## MnFeNi6 in P4/mmm, +1.2% biaxial strain in the (001) plane
PBE results
lattice strain Δd/d_0 of the (001) planes: -1.325 %

## OsAl2 in I4/mmm, +0.8% biaxial strain in the (001) plane
PBE results
lattice strain Δd/d_0 of the (001) planes: -0.523 %

## Si3Sn in P-4m2, +0.8% biaxial strain in the (001) plane
PBE results
lattice strain Δd/d_0 of the (001) planes: -0.631 %

## alpha-SnO in P4/nmm, +1.5% biaxial strain in the (001) plane
rev-vdW-DF2 results
lattice strain Δd/d_0 of the (001) planes: -1.280 %

## Fe2SSe in P4/nmm, #129, under biaxial strain of -3% in the (001) plane
rev-vdW-DF2 results
remark: doubtful
lattice strain Δd/d_0 of the (001) planes: 2.893 %

## Hf2SrBaO6 in P4/mmm, #123, under biaxial strain of -1% in the (001) plane
PBEsol results
lattice strain Δd/d_0 of the (001) planes: 0.462 %

## SnGeSi14 in P-42m, +0.8% biaxial strain in the (001) plane
PBE results
lattice strain Δd/d_0 of the (001) planes: -0.597 %

## NbTaMgO6 in P42nm, #102, under biaxial strain of +0.75% in the (001) plane
PBEsol results
lattice strain Δd/d_0 of the (001) planes: -0.455 %